Simulation summary

compound & symmetry & method & remark & result \\
\hline
LuRhH$_{6}$ & R$\bar{3}$m, No. 166 & r2SCAN & without LO-TO splitting & highest zone-center phonon frequency 2089 cm-1 \\
Rb2NaAsBr2Cl4 & I4/mmm & HSE06 & - & lowest optical phonon at the zone centre (negative if imaginary) -47.24 cm⁻¹ \\